Rb3Se4Ta (P-421c) / PBE / net magnetization: 0.00 Bohr magnetons per atom